DFT results

N in-diffusion at Mo(321) (stepped surface), 1.8 N atoms per nm², from the lowest-energy adsorption site to the lowest-energy subsurface site at depth ≤ 2.15 Å / rev-vdW-DF2 / overall activation barrier E$_{a}$ (not ZPE-corrected): 2.34 eV / ZPE(TS) − ZPE(IS): 0 eV / attempt frequency ν$_{0}$ (T = 300 °C): 5.2e+12 s⁻¹